First-principles data

formula  space group  system  method  remark  result  measured
RhPdAgIn (110)  #216  4.5-Å-thick slab  PBEsol  -  calculated band gap E_g 0.00 eV  -
InSbCl6  #149  point defect V_Cl^{×}, pure-element reservoirs, 24-atom supercell  PBEsol+D3(BJ)  doubtful: it includes the strain energy of another functional's geometry  energy of formation 2.77 eV  -
Sc2NbZn  P4/mmm  (110) surface, 6.5 Å film  HSE03  doubtful: it includes the strain energy of another functional's geometry  surface energy γ 1.32 J m-2  -
Pt2AgGa  #123  point defect Ag_Ga^{×}, 32 atoms/cell  r2SCAN+SOC  -  density of electronic states g(E) within roughly 0.4 eV on either side of the Fermi level 0.258 states/eV per atom  -
Ag2BiSbSe4 (110)  #74  8.6-Å-thick slab  SG4  -  conduction band minimum below the vacuum level 4.21 eV  -
Hf3ZrO8  #121  point defect V_Hf^{×} (site 1 of 2), 24 atoms/cell  r2SCAN+rVV10  -  total spin moment per cell 4 μB; largest atomic spin magnetic moment 0.743 μB  -
PbBrI (110)  #62  10.0-Å-thick slab  LDA  -  conduction band minimum below the vacuum level 3.79 eV  -
Ga4NAs2Sb  I-42m  (100) surface, 11.0 Å film  HSE06  doubtful  workfunction 4.99 eV  -
CrB-type YSi (001)  -  5.7-Å-thick slab  r2SCAN+D3(BJ)-ATM  -  surface energy γ 1.46 J m-2  -
RhAl3 (0001)  #194  7.7-Å-thick slab  PBEsol  -  surface energy γ 1.59 J m-2  -
Ru2CoNi2Al3 (11-20)  #160  6.1-Å-thick slab  r²SCAN  -  surface energy γ 2.15 J m-2  -
delta-Al3Ni2  -  -  PET-OMat-S (machine-learned potential)  -  formation enthalpy -0.61 eV atom⁻¹  formation enthalpy -67.5 kcal/mol, or -0.585 eV/atom (298 K)
Si6CGe5  #6  point defect C_i^{×}, pure-element reservoirs, 24-atom supercell  MACE-MPA-0 (machine-learned potential)  -  energy of formation 0.57 eV  -
Mg2InRu3Co6C3  #12  -  PET-OMat-S (machine-learned potential)  -  bulk modulus B 191 GPa  -
Ba2MgCu3As4  #115  point defect V_As^{×} (site 2 of 3), 30 atoms/cell  r2SCAN+rVV10+SOC  -  density of electronic states g(E) within roughly 0.4 eV on either side of the Fermi level 0.195 states/eV per atom  -
CuBO2 (110)  #122  6.1-Å-thick slab  r2SCAN+D3(BJ)-ATM  -  ionization potential 5.26 eV  -